First-principles data

When O3-NaScO2 in R-3m is calculated with NEVPT2, the vertical excitation energy to the ⁴T2 state of Cr(III) is 2.005 eV and the energy of the ⁴T1(F) ligand-field band of trivalent chromium is 3.01 eV.